Ca3Cu12MgSn16O48 (space group Fmm2) by HSE06 → formation energy from the elements -1.50 eV atom⁻¹